Crystal & Symmetry & System & Functional & Remark & Result \\
\hline
Sn$_2$Se$_3$Te & Pm & - & r2SCAN+rVV10 & - & calculated highest occupied to lowest unoccupied eigenvalue gap 0.103 eV \\
Rb$_2$FeSe$_2$O$_6$ & R-3m & indium incorporated on the iron sublattice, on 1 of 4 sublattice sites & M08-HX & - & calculated highest occupied to lowest unoccupied eigenvalue gap 2.111 eV; total magnetic moment per cell 11 μB; largest local spin magnetic moment μ$_{spin}$ 3.768 μB \\
Cu$_3$N (copper nitride) & Pm-3m & hafnium incorporated on the copper sublattice, on 1 of 24 sublattice sites & BEEF-vdW & - & calculated highest occupied to lowest unoccupied eigenvalue gap 0.000 eV \\
Y2GeO5 & C2/c & Zn substituting for Ge, 1 in 4 & DD-RSH-CAM & - & calculated highest occupied to lowest unoccupied eigenvalue gap 3.890 eV; total magnetic moment per cell 2 μB; largest local spin magnetic moment μ$_{spin}$ 0.749 μB \\
AgCd$_2$InSe$_4$ (silver cadmium indium selenide) & I-42m & lead incorporated on the indium sublattice, on 1 of 4 sublattice sites & AM05 & - & calculated highest occupied to lowest unoccupied eigenvalue gap 0.000 eV \\
Hf$_2$ZrTiS$_8$ (hafnium zirconium titanium sulfide) & P3m1 & neutral vacant sulfur site (site 8 of 8), supercell of 36 atoms & r2SCANh & - & calculated highest occupied to lowest unoccupied eigenvalue gap 0.000 eV \\
Hf$_4$TiS$_{10}$ (hafnium titanium sulfide) & P-3m1 & neutral vacant sulfur site (site 2 of 5), supercell of 45 atoms & DFT-LDA & - & calculated highest occupied to lowest unoccupied eigenvalue gap 0.000 eV \\
SrGa$_2$O$_4$ (strontium gallium oxide) & Ama2 & neutral native oxygen interstitial, supercell of 42 atoms & DFT-LDA & - & calculated highest occupied to lowest unoccupied eigenvalue gap 0.502 eV \\
GeSi$_5$ & P6$_3$mc & neutral vacant germanium site, supercell of 48 atoms & hybrid DFT (HSE06) & doubtful: the cells may differ in a second way, such as a distortion that only some of them made, so their differences needn't come from the stated change & calculated highest occupied to lowest unoccupied eigenvalue gap 0.000 eV \\
WMo$_3$Se$_8$ (tungsten molybdenum selenide) & Imm2 & neutral vacant selenium site (site 3 of 4), supercell of 24 atoms & DFT-LDA & - & calculated highest occupied to lowest unoccupied eigenvalue gap 0.171 eV \\
Li$_2$PtF$_6$ (lithium platinum fluoride) & P4$_2$/mnm & neutral vacant platinum site, supercell of 36 atoms & N12 & - & calculated highest occupied to lowest unoccupied eigenvalue gap 0.000 eV \\
In$_3$Ga$_5$N$_8$ (indium gallium nitride) & Pm & neutral vacant indium site (site 1 of 3), supercell of 32 atoms & DFT (PBEsol) & doubtful: the moment doesn't fit the electron count, so bands are partly filled on this k-mesh & calculated highest occupied to lowest unoccupied eigenvalue gap 0.000 eV \\
W$_3$MoS$_3$Te$_5$ & P1 & neutral vacant tungsten site (site 1 of 3), supercell of 24 atoms & DFT-LDA & - & calculated highest occupied to lowest unoccupied eigenvalue gap 0.000 eV \\
ZrS$_3$ (zirconium sulfide) & P2$_1$/m & silver incorporated on the zirconium sublattice, on 1 of 8 sublattice sites & HSE06+D3(BJ) & - & calculated highest occupied to lowest unoccupied eigenvalue gap 0.584 eV; total magnetic moment per cell 1 μB; largest local spin magnetic moment μ$_{spin}$ 0.177 μB \\
In3AlSb4 & I-42m & Cd substituting for In (site 2 of 2), 1 in 12 & DFT-LDA & - & calculated highest occupied to lowest unoccupied eigenvalue gap 0.000 eV \\
KAlSiO$_4$ & I-4 & neutral native silicon interstitial, supercell of 28 atoms & SOGGA11-X & - & calculated highest occupied to lowest unoccupied eigenvalue gap 3.874 eV; total magnetic moment per cell 2 μB; largest local spin magnetic moment μ$_{spin}$ 0.566 μB \\
Zn$_7$S$_4$Te$_3$ & R3m & neutral copper interstitial, supercell of 42 atoms & hybrid DFT (HSE06) & - & calculated highest occupied to lowest unoccupied eigenvalue gap 0.000 eV \\
CaMg$_2$Al$_2$N$_4$ (calcium magnesium aluminum nitride) & Cm & neutral vacant aluminum site (site 2 of 2), supercell of 27 atoms & DD-RSH-CAM & - & calculated highest occupied to lowest unoccupied eigenvalue gap 1.755 eV; total magnetic moment per cell 3 μB; largest local spin magnetic moment μ$_{spin}$ 0.666 μB \\
As$_2$Te$_3$ & P-1 & silicon incorporated on the arsenic sublattice, on 1 of 14 sublattice sites & DFT-LDA & - & calculated highest occupied to lowest unoccupied eigenvalue gap 0.000 eV \\
Li4Ca2MgSi2N6 & C2/m & Bi substituting for Si, 1 in 4 & evGW@r2SCAN & - & calculated highest occupied to lowest unoccupied eigenvalue gap 2.125 eV \\
stannite Cu2CdGeSe4 & I-42m & S substituting for Se, 1 in 16 & DFT (PBEsol) & - & calculated highest occupied to lowest unoccupied eigenvalue gap 0.000 eV \\
Sn$_6$SiGe$_7$ & R3m & lead incorporated on the tin sublattice (site 3 of 6), 16.7% Pb-doped & hybrid DFT (HSE06) & - & calculated highest occupied to lowest unoccupied eigenvalue gap 0.000 eV \\
InGaSTe & P-6m2 & bismuth incorporated on the tellurium sublattice, on 1 of 8 sublattice sites & DFT-LDA & doubtful: the moment doesn't fit the electron count, so bands are partly filled on this k-mesh & calculated highest occupied to lowest unoccupied eigenvalue gap 0.000 eV \\
Pb$_3$SnS$_4$ (lead tin sulfide) & P2$_1$/m & - & DFT (PBEsol) & - & calculated highest occupied to lowest unoccupied eigenvalue gap 0.000 eV \\
SrZnBiSb (strontium zinc bismuth antimonide) & C2/m & - & hybrid DFT (HSE06) & - & calculated highest occupied to lowest unoccupied eigenvalue gap 0.000 eV \\
In$_7$GaP$_7$Sb & Cm & neutral vacant phosphorus site (site 4 of 7), supercell of 32 atoms & AM05 & - & calculated highest occupied to lowest unoccupied eigenvalue gap 0.000 eV \\
Ni$_5$GaSe$_2$ (nickel gallium selenide) & - & neutral selenium on the gallium site in a sheet, supercell of 32 atoms & hybrid DFT (HSE06) & - & calculated highest occupied to lowest unoccupied eigenvalue gap 0.000 eV \\
Al$_8$PAs$_5$Sb$_2$ & Cm & neutral vacant antimony site (site 1 of 2), supercell of 48 atoms & DFT-LDA & - & calculated highest occupied to lowest unoccupied eigenvalue gap 0.000 eV \\
Ca$_2$HgBr$_6$ (calcium mercury bromide) & C2/m & neutral vacant bromine site (next to 2 Ca and 1 Hg), supercell of 27 atoms & DFT-LDA & doubtful & calculated highest occupied to lowest unoccupied eigenvalue gap 0.000 eV \\
In$_5$Ga$_3$As$_8$ (indium gallium arsenide) & P3m1 & cadmium incorporated on the gallium sublattice, on 1 of 6 sublattice sites & DFT (r2SCAN) & - & calculated highest occupied to lowest unoccupied eigenvalue gap 0.000 eV \\
glaserite K$_3$NaS$_2$O$_8$ & - & neutral vacant sulfur site, supercell of 28 atoms & SCAN & - & calculated highest occupied to lowest unoccupied eigenvalue gap 2.217 eV \\
Ba$_3$Sb$_2$P & P-62m & neutral vacant antimony site, supercell of 36 atoms & DFT-LDA & - & calculated highest occupied to lowest unoccupied eigenvalue gap 0.000 eV \\